VRh (Cmmm, orthorhombic), -1.5% uniaxial strain parallel to [010] by DFT-LDA -> density of states within about 0.2 eV of the Fermi level 0.839 states/eV per atom, mean Fermi velocity 2.639 10⁵ m/s